HSE06 ΔSCF on r2SCAN+rVV10 geometries run on surface-hydroxylated m-ZrO2(-111) (4.5 OH_br/nm²) (remark: its lab check passed, but had no case like this; its calibration, in a metal, may not carry over) finished: Zr 3d5/2 binding energy (interior line, about 5 Å deep, referenced to the vacuum level, calibrated to one measured line) = 186.12 eV